Calculated properties

r2SCAN+D4 gives the (11-1) surface of AgHgBr3 (P21/m) (remark: perhaps lowered by a distortion) a surface energy of 0.14 J/m². DFT (r2SCAN) gives the (101) surface of NaPt2Ga4 (Pnma) a surface energy of 0.75 J/m². DFT (r2SCAN) gives a (110) slab of Li3TaO4 (P2/c) a surface energy of 0.97 J/m². DFT (r2SCAN) predicts that a (311) slab of eta-carbide-type Ti4Ni2O has a surface energy of 2.40 J/m². DFT (PBEsol) predicts that a (211) slab of Zr2Si (I4/mcm) has a surface energy of 2.17 J/m². DFT (r2SCAN) predicts that a (110) slab of CaTi2SnO6 (Pmn21) (remark: perhaps lowered by a distortion) has a surface energy of 0.80 J/m². DFT (r2SCAN) predicts that a (210) slab of ZrAs2 (Pnma) has a surface energy of 0.98 J/m². r2SCAN+rVV10 predicts that a (02-21) slab of In6SnBr8 (R-3) has a surface energy of 0.19 J/m². DFT (r2SCAN) gives a (101) slab of Tl2Cu2S3 (Pnma) a surface energy of 0.22 J/m². DFT (r2SCAN) gives a (02-21) slab of Sn16TeS31 (R3m) a surface energy of 0.36 J/m². DFT (r2SCAN) gives a (104) slab of SrAg2Sn2 (I4/mmm) a surface energy of 0.70 J/m². r2SCAN+rVV10 predicts that a (311) slab of ThB12 (Fm-3m) has a surface energy of 3.04 J/m².